one Li adatom on free-standing monolayer 1H-MoS2 with one Mo replaced by Re, adsorption configuration, supercell of 81 atoms excluding the adatom / HSE06+rVV10 on r2SCAN+rVV10 geometries / highest filled level relative to the vacuum (on the atom's side) -4.58 eV / lowest empty level relative to the vacuum (on the atom's side) -3.83 eV
Ag adatom on a free-standing 1H-WS2 monolayer with two neighbouring V_S2 column vacancies, top and bottom S missing in each, adsorption configuration, supercell of 77 atoms excluding the adatom / HSE06+rVV10 on r2SCAN+rVV10 geometries / highest filled level relative to the vacuum (on the atom's side) -5.45 eV / lowest empty level relative to the vacuum (on the atom's side) -4.58 eV
single Zn atom on suspended 1H-MoS2 monolayer with three S-column vacancies surrounding a single ring, adsorption configuration, supercell of 75 atoms excluding the adatom / r2SCAN+rVV10 / highest filled level relative to the vacuum (on the atom's side) -5.61 eV / lowest empty level relative to the vacuum (on the atom's side) -4.81 eV
single tantalum adatom on suspended monolayer WS2 (1H polytype) without defects, adsorption configuration, supercell of 81 atoms excluding the adatom / r2SCAN+rVV10 / highest filled level relative to the vacuum (on the atom's side) -4.55 eV / lowest empty level relative to the vacuum (on the atom's side) -3.97 eV
Ni adatom on a free-standing 1H-MoSe2 monolayer with two neighbouring V_Se2 column vacancies, top and bottom Se missing in each, adsorption configuration, supercell of 77 atoms excluding the adatom / HSE06+rVV10 on r2SCAN+rVV10 geometries / highest filled level relative to the vacuum (on the atom's side) -5.68 eV / lowest empty level relative to the vacuum (on the atom's side) -4.57 eV
Mn (single atom) / free-standing pristine hexagonal SiO2 bilayer, adsorption configuration, supercell of 84 atoms excluding the adatom / r2SCAN+rVV10 / highest filled level relative to the vacuum (on the atom's side) -4.51 eV / lowest empty level relative to the vacuum (on the atom's side) -2.69 eV
V (single atom) / free-standing pristine hexagonal SiO2 bilayer, adsorption configuration, supercell of 84 atoms excluding the adatom / HSE06+rVV10 on r2SCAN+rVV10 geometries / highest filled level relative to the vacuum (on the atom's side) -3.67 eV / lowest empty level relative to the vacuum (on the atom's side) -2.56 eV
Sb (single atom) / free-standing 1L h-BN with one V_B, adsorption configuration, supercell of 71 atoms excluding the adatom / r2SCAN+rVV10 / highest filled level relative to the vacuum (on the atom's side) -5.83 eV / lowest empty level relative to the vacuum (on the atom's side) -1.43 eV
one Bi atom on free-standing monolayer 1H-WS2 with one S vacancy in the upper face, where it lands from above, in a periodic sheet of 80 atoms / HSE06+rVV10 on r2SCAN+rVV10 geometries / highest filled level relative to the vacuum (on the atom's side) -5.81 eV / lowest empty level relative to the vacuum (on the atom's side) -5.15 eV
one Au atom on substrate-free monolayer 1H-MoS2 with one vacant Mo site, adsorption configuration, supercell of 80 atoms excluding the adatom / r2SCAN+rVV10 / highest filled level relative to the vacuum (on the atom's side) -5.58 eV / lowest empty level relative to the vacuum (on the atom's side) -5.09 eV
Pd/1T-PtS2 monolayer with one upper-face S monovacancy (one Pd atom, no substrate), adsorbed from above, 47-atom sheet supercell / r2SCAN+rVV10 / highest filled level relative to the vacuum (on the atom's side) -6.42 eV / lowest empty level relative to the vacuum (on the atom's side) -4.49 eV
lone Co atom on a one-layer-thick, defect-free h-BN membrane without a substrate, adsorption configuration, supercell of 72 atoms excluding the adatom / HSE06+rVV10 on r2SCAN+rVV10 geometries / highest filled level relative to the vacuum (on the atom's side) -3.94 eV / lowest empty level relative to the vacuum (on the atom's side) -1.97 eV
one Fe atom on free-standing monolayer 1T-PtSe2 with one Se vacancy in the upper face, where it lands from above, in a periodic sheet of 47 atoms / HSE06+rVV10 on r2SCAN+rVV10 geometries / highest filled level relative to the vacuum (on the atom's side) -5.91 eV / lowest empty level relative to the vacuum (on the atom's side) -4.45 eV
free-standing monolayer 1T-PtSe2 with one Pt vacancy and one adsorbed Ta atom, adsorbed from above, 47-atom sheet supercell / HSE06+rVV10 on r2SCAN+rVV10 geometries / highest filled level relative to the vacuum (on the atom's side) -5.07 eV / lowest empty level relative to the vacuum (on the atom's side) -4.32 eV
one Y atom on substrate-free monolayer 1H-MoSe2 with one vacant Mo site, adsorption configuration, supercell of 80 atoms excluding the adatom / HSE06+rVV10 on r2SCAN+rVV10 geometries / highest filled level relative to the vacuum (on the atom's side) -4.75 eV / lowest empty level relative to the vacuum (on the atom's side) -3.96 eV
Ti (single atom) / free-standing 1L h-BN with one V_N, adsorbed from above, 71-atom sheet supercell / HSE06+rVV10 on r2SCAN+rVV10 geometries / highest filled level relative to the vacuum (on the atom's side) -3.87 eV / lowest empty level relative to the vacuum (on the atom's side) -2.64 eV
single Ca atom on freestanding h-BN monolayer with a 21.8° tilt grain boundary of pentagon-heptagon (5-7) pairs containing N-N bonds, adsorbed from above, 96-atom sheet supercell / r2SCAN+rVV10 (remark: the cell has a second, opposite boundary) / highest filled level relative to the vacuum (on the atom's side) -4.24 eV / lowest empty level relative to the vacuum (on the atom's side) -1.81 eV
one Nb atom on free-standing pristine monolayer GaSe, where it lands, in a periodic sheet of 64 atoms / HSE06+rVV10 on r2SCAN+rVV10 geometries / highest filled level relative to the vacuum (on the atom's side) -4.00 eV / lowest empty level relative to the vacuum (on the atom's side) -3.21 eV
single silver adatom on suspended monolayer MoSe2 (1H polytype) without defects, adsorption configuration, supercell of 81 atoms excluding the adatom / HSE06+rVV10 on r2SCAN+rVV10 geometries / highest filled level relative to the vacuum (on the atom's side) -4.39 eV / lowest empty level relative to the vacuum (on the atom's side) -3.76 eV
one Cd atom on free-standing monolayer 1T-PtSe2 with one Se vacancy in the upper face, where it lands from above, in a periodic sheet of 47 atoms / HSE06+rVV10 on r2SCAN+rVV10 geometries / highest filled level relative to the vacuum (on the atom's side) -5.38 eV / lowest empty level relative to the vacuum (on the atom's side) -4.38 eV
Ir adatom on a free-standing 1H-MoSe2 monolayer with two neighbouring V_Se2 column vacancies, top and bottom Se missing in each, adsorption configuration, supercell of 77 atoms excluding the adatom / HSE06+rVV10 on r2SCAN+rVV10 geometries / highest filled level relative to the vacuum (on the atom's side) -5.55 eV / lowest empty level relative to the vacuum (on the atom's side) -4.69 eV
one Ir atom on free-standing monolayer 1T-HfSe2 with one Se vacancy in the upper face, where it lands from above, in a periodic sheet of 47 atoms / HSE06+rVV10 on r2SCAN+rVV10 geometries (remark: the spin state depends on the k-mesh) / highest filled level relative to the vacuum (on the atom's side) -6.13 eV / lowest empty level relative to the vacuum (on the atom's side) -5.94 eV
free-standing defect-free H-phase WSe2 monolayer with one Ir adatom, at 4% biaxial tensile strain, adsorption configuration, supercell of 81 atoms excluding the adatom / HSE06+rVV10 on r2SCAN+rVV10 geometries / highest filled level relative to the vacuum (on the atom's side) -5.37 eV / lowest empty level relative to the vacuum (on the atom's side) -4.29 eV
one Mo atom on free-standing monolayer h-BN with a divacancy, where it lands, in a periodic sheet of 70 atoms / r2SCAN+rVV10 / highest filled level relative to the vacuum (on the atom's side) -4.42 eV / lowest empty level relative to the vacuum (on the atom's side) -2.91 eV